Formula & Symmetry & Case & Theory & Remark & Result \\
\hline
Rb2PO3F & Pnma & hole carriers & HSE06 with spin–orbit coupling & The holes are so heavy that they may hop rather than move in bands, which the calculation assumes & largest ratio of power factor to scattering time at 300 K 7.8 ×10¹⁰ W/(m K² s); largest ratio of power factor to scattering time at 600 K 8.2 ×10¹⁰ W/(m K² s); largest ratio of power factor to scattering time at 900 K 6.8 ×10¹⁰ W/(m K² s) \\
CsNaTe & P4/nmm & electrons & HSE06 with spin–orbit coupling & - & thermopower at 900 K for a doping level of 1e+18 cm⁻³ -452 μV K⁻¹; thermopower at 900 K for a doping level of 1e+19 cm⁻³ -259 μV K⁻¹; thermopower at 900 K for a doping level of 1e+20 cm⁻³ -113 μV K⁻¹ \\
Te4O9 & R-3 & holes & HSE06 with spin–orbit coupling & - & thermopower at 300 K for a doping level of 1e+18 cm⁻³ 693 μV K⁻¹; thermopower at 300 K for a doping level of 1e+19 cm⁻³ 495 μV K⁻¹; thermopower at 300 K for a doping level of 1e+20 cm⁻³ 297 μV K⁻¹; thermopower at 300 K for a doping level of 1e+21 cm⁻³ 111 μV K⁻¹ \\
HfGe2O6 & C2/c & - & r2SCAN & without LO-TO splitting & top zone-centre optical mode 980 cm⁻¹ \\